Calculated properties

AcSCl (F-43m), ε_biax = -1% in the (111) plane by r2SCAN meta-GGA → min. optical phonon freq. at Γ (imag. as negative) 150.6 1/cm, orientationally averaged electronic relative permittivity εr,∞ 4.345, static refractive index n(0) averaged over directions 2.084, birefringence Δn (ne − no) -0.001
zinc indium tin nitride (ZnIn6SnN8) (P-42m) by r2SCAN meta-GGA → min. optical phonon freq. at Γ (imag. as negative) 90.98 1/cm
chalcopyrite AgTlSe2, ε_biax = -2.25% in the (100) plane by PET-OMAD-S (machine-learned potential) → min. optical phonon freq. at Γ (imag. as negative) 25.16 1/cm
Mg-Sc-Hf compound MgScHf (I4mm) by r2SCAN meta-GGA → min. optical phonon freq. at Γ (imag. as negative) 169.4 1/cm, phonon contribution to the basal-plane electrical resistivity at 300 K 23.28 μΩ-cm, c-axis resistivity due to electron-phonon scattering at 300 K 76.24 μΩ-cm, λep 0.225, mean free path of electrons at 300 K 10.08 nm
lutetium oxide (LuO3) (Cmcm), ε_biax = +2% in the (001) plane by r2SCAN meta-GGA → min. optical phonon freq. at Γ (imag. as negative) -258.6 1/cm
Pt2Ni2CuRu3 (Fmmm), +2% biaxial strain in the (001) plane, other dimensions held by DFT (PBEsol) → min. optical phonon freq. at Γ (imag. as negative) 60.18 1/cm
YLuTaAsO8 (I-4m2) by r2SCAN meta-GGA → min. optical phonon freq. at Γ (imag. as negative) 83.12 1/cm, orientationally averaged electronic relative permittivity εr,∞ 3.539, static refractive index n(0) averaged over directions 1.881, birefringence Δn (ne − no) 0.145
Zr-Mo-Au compound Zr2MoAu (Fm-3m), ε_biax = +2% in the (001) plane by DFT (PBEsol) → min. optical phonon freq. at Γ (imag. as negative) 117.9 1/cm